{"compound": "elementary step CCHCHC* + * → CHCHC* + C* on Mo(321)", "method": "RPBE//rev-vdW-DF2", "remark": "not checked against measurements", "reaction energy relative to isolated adsorbed species, without coadsorbate interactions [eV]": -0.14}
{"compound": "reaction Si3H8* + Cl* → SiH3SiH2SiH2* + HCl* on Si-terminated ZrSi2(021) (axes c < a < b)", "method": "r2SCAN+rVV10//rev-vdW-DF2", "remark": "not checked against measurements; a pose with a barely broken bond is lower", "reaction energy relative to isolated adsorbed species, without coadsorbate interactions [eV]": 0.58}
{"compound": "reaction MoO2Cl2* + Si* → MoO2Cl* + SiCl* on Si-terminated hexagonal MoSi2(10-11)", "method": "RPBE//rev-vdW-DF2", "remark": "this method puts whole depositions too far uphill", "reaction energy relative to isolated adsorbed species, without coadsorbate interactions [eV]": -0.45}
{"compound": "the reaction Ru(C6H6)* + O* → Ru(cyclo[CCHCHCHCHCH])* + OH* on Ru(10-11)", "method": "RPBE//rev-vdW-DF2", "remark": "this method puts whole depositions too far uphill", "reaction energy relative to isolated adsorbed species, without coadsorbate interactions [eV]": 0.23}
{"compound": "PF3(a) → PF2(a) + F(a) on the Al-terminated (100) face of RuAl", "method": "r2SCAN+rVV10//rev-vdW-DF2", "remark": "not checked against measurements; an adsorbate has partly split", "reaction energy relative to isolated adsorbed species, without coadsorbate interactions [eV]": -0.51}
{"compound": "dissociation step SiH(a) → H(a) + Si(a) on a C54-type TiSi2(111) slab terminated by Si", "method": "rev-vdW-DF2", "remark": "not checked against measurements; the surface itself rearranges", "reaction energy relative to isolated adsorbed species, without coadsorbate interactions [eV]": -0.05}
{"compound": "NH2/NH3-terminated AlN(0001), with NH2 on 3/4 and NH3 on 1/4 of the topmost Al atoms", "system": "reaction NH2* + aniline → NHPh* + NH3, A = 1.00 nm² per cell", "method": "ωB97M-V//r2SCAN+rVV10", "remark": "not checked against measurements; other bonds change too; the polar slab has an unscreened field", "reaction energy between isolated reactants and isolated products [eV]": 0.33, "energy of desorption of the volatile product [eV]": 0.34}
{"compound": "clean TiN(100)", "system": "reaction Mo(MeCp)(CO)2(NO) → Mo(MeCp)(CO)2(NO)* (between the inhibitors; Mo(MeCp)(CO)2(NO) = dicarbonyl(methylcyclopentadienyl)(nitrosyl)molybdenum) at a full inhibitor layer of bis(dimethylamino)dimethylsilane (bound by SiMe2(NMe2)2 → SiC4H12N* + C2H6N*; 1.1 per nm²), A = 1.78 nm² per cell", "method": "optB88-vdW//r2SCAN+rVV10", "remark": "not checked against measurements", "ΔE_rxn (separated reactants → adsorbed products) [eV]": -1.94}